Calculated properties

| crystal | space group | system | method | DOS within ~0.2 eV of EF [states/eV per atom] | average Fermi velocity [10⁵ m/s] | strain energy per atom [meV/atom] | uniaxial stress σ (positive in tension) [GPa] |
|---|---|---|---|---|---|---|---|
| CV2 | P-3m1 | +2% uniaxial strain along [0001] | DFT-HSE06 | 0.299 | 2.622 | 6.290 | 8.757 |